Simulation summary

| Formula | Space group | Functional | Volume dependence of the magnetic moment, ∂ln m/∂ln V | B [GPa] |
|---|---|---|---|---|
| La2ScZn | Imm2 | r2SCAN | 4.37 | 39.2 |
| PtMnNi2O8 | P2/m | r²SCAN+U | 2.57 | 135 |
| Co8MnTi2Hf | R3m | r2SCAN | 1.11 | 178 |
| Ga4Rh3Mn | P4/mmm | r2SCAN | 1.59 | 162 |